Simulation summary

| compound | symmetry | system | functional | remark | result | expt. |
|---|---|---|---|---|---|---|
| ordered In0.5Ga0.5S0.5Se0.5 | P3m1, #156 | two-dimensional (2D) nanosheet, 4 layers | PET-OMat-S+D3(BJ) (machine-learned potential) | - | energy of cleavage 0.29 J m-2 | - |
| MnTe | P63/mmc | (11-20) surface, 8.1 Å film | DFT-LDA | doubtful | specific surface energy 1.01 J m-2 | - |
| C7Si6Sn | R3m, #160 | Ga_Si defect (site 5 of 6), 5.56% Ga | SCAN | - | calculated width of the largest electronic gap close to EF 1.526 eV; calculated electronic gap between occupied and empty levels 0.000 eV | - |
| Al2Cu | - | (110) film, about 12 Å thick | DFT (PBE) | - | work function φ 4.41 eV | - |
| In2Bi | P63/mmc | (11-20) surface, 8.1 Å film | PW91 | - | electronic density of states near the Fermi level (within about 0.2 eV) 0.354 states/eV per atom | - |
| MoSSe | P-6m2 | Bi substituting for Mo (next to 6 Se), 1 in 8 | vdW-DF-cx | doubtful: it includes the strain energy of another functional's geometry | substitutional energy 5.71 eV | - |
| N6NbTa5 | P-6, #174 | V_Ta^× defect (site 3 of 4), 36-atom cell | DFT (PBEsol) | - | average outward breathing displacement of the defect's nearest neighbours 0.062 Å; greatest distance moved by any host atom 0.103 Å | - |
| Ge2BiSbTe5 | Cm | - | DFT (PBEsol) | - | crystallographic density Dx 6.710 g/cc; average nearest-neighbor distance ⟨dNN⟩ 2.855 Å; unit cell dimension a 13.46 Å; lattice constant b 6.051 Å; lattice parameter c 9.485 Å; lattice angle β of the conventional cell 134.5 degrees | - |
| chalcopyrite CuGaSe2 | I-42d, #122 | - | DFT-LDA | - | calculated electronic gap between occupied and empty levels 0.021 eV | - |
| 15R-SiC | R3m | neutral C vacancy (site 5 of 5), 70-atom cell, Si-rich | SevenNet-l3i5 (machine-learned potential) | - | defect formation energy 2.24 eV | - |
| GeLi2O4Zn | Pc, #7 | N_O defect (site 3 of 4), 6.25% N | DFT (PBEsol) | - | net spin magnetic moment per cell 0.998 μB; maximum spin magnetic moment on a single atom 0.525 μB | - |
| Ge2N4Sn(010) slab | P21/m, #11 | 8.0 Å film | SCAN | doubtful: it includes the strain energy of another functional's geometry | specific surface energy 1.94 J m-2 | - |
| BiBr5ClCs2In | I4mm, #107 | - | DFT (PBE) | - | crystallographic density Dx 4.051 g/cc; average nearest-neighbor distance ⟨dNN⟩ 3.114 Å; unit cell dimension a 8.471 Å; lattice parameter c 11.71 Å; avg. distance from Cl to its 2 NNs 2.853 Å; avg. distance from Br to its 2 NNs 2.997 Å | - |
| sulvanite Cu3S4Ta | - | S_i^× defect, 32-atom cell, from the pure elements | DFT (PBE) | - | defect formation energy 1.37 eV | - |
| Si4Ti3V | Pmmm, #47 | - | DFT (PBEsol) | - | unit cell dimension a 3.500 Å; lattice constant b 4.184 Å; lattice parameter c 7.519 Å | - |
| S2Sn3Te4 | - | two-dimensional (2D) nanosheet | SCAN | doubtful: it includes the strain energy of another functional's geometry | formation energy per atom -0.09 eV per atom | - |
| MoOS | P4/nmm, #129 | two-dimensional (2D) nanosheet, 1 layer | DFT-LDA | - | work function φ 5.43 eV | - |
| Ga2NAs | R3m | - | DFT (PBEsol) | - | electronic density of states near the Fermi level (within about 0.4 eV) 0.137 states/eV per atom | - |
| ordered Sb2Se0.5Te2.5 | C2/m, #12 | - | PET-MAD-S 1.6 (machine-learned potential) | - | frequency of the lowest Γ-point optical mode (negative values denote imaginary frequencies) 35.44 cm⁻¹ | - |
| ordered MgSn0.5Si0.5N2(100) slab | I-4, #82 | 4.7 Å film | DFT (PBEsol) | - | average nearest-neighbor distance ⟨dNN⟩ 1.898 Å; film thickness measured between the outermost atomic centers 2.528 Å; minimum atomic pair distance r_min 1.748 Å | - |
| AlO4Ta | I41md, #109 | V_O^× defect (next to 2 Al and 1 Ta), 36-atom cell | DFT (PBE) | doubtful: the moment doesn't fit the electron count, so bands are partly filled on this k-mesh | net spin magnetic moment per cell 1.112 μB; maximum spin magnetic moment on a single atom 0.387 μB | - |
| F2N2SiZr(010) slab | Fdd2, #43 | 4.9 Å film | DFT (PBEsol) | - | average nearest-neighbor distance ⟨dNN⟩ 1.745 Å; film thickness measured between the outermost atomic centers 4.838 Å; minimum atomic pair distance r_min 1.651 Å | - |
| AlCoNi(110) slab | F-43m, #216 | 7.8 Å film | DFT (PBE) | - | electronic density of states near the Fermi level (within about 0.2 eV) 1.300 states/eV per atom; spin polarisation near the Fermi level -67.58 %; maximum spin magnetic moment on a single atom 1.314 μB | - |
| ordered Ga0.5Al0.5As | P3m1, #156 | Sn_Ga defect (site 3 of 3), 1 in 9 | SevenNet-l3i5 (machine-learned potential) | - | substitutional energy 0.73 eV | - |
| beta-InSe | - | V_In^× defect, 32-atom cell | HSE06 hybrid DFT | - | calculated electronic gap between occupied and empty levels 0.000 eV | - |
| alpha-Ta(111) slab | - | 3.8 Å film | DFT (PBE) | - | average nearest-neighbor distance ⟨dNN⟩ 2.566 Å; film thickness measured between the outermost atomic centers 2.421 Å; minimum atomic pair distance r_min 2.421 Å | - |
| Cl3Li2N3NaSc3(010) slab | Cm, #8 | 10.0 Å film | DFT (PBEsol) | - | calculated minimum direct band gap 2.470 eV | - |
| perovskite RbMnF3 | Pm-3m | - | HSE06 hybrid DFT | not the ground state | magnetic moment 1.00 μB/atom | - |
| Mo3Ag2 | C2/m | (100) surface, 6.8 Å film | rev-vdW-DF2 | - | work function φ 4.70 eV | - |
| LiB2C4 | Amm2 | (010) surface, 11.8 Å film | RPBE | - | work function φ 5.77 eV | - |
| Si2GeSn | R3m | (11-20) surface, 6.1 Å film, hydrogen-capped | DFT-LDA | - | calculated Eg 1.41 eV | - |
| orthorhombic GeS | - | - | rVV10 | - | formation energy per atom -0.43 eV per atom | formation enthalpy = -69 kJ/mol (298 K) |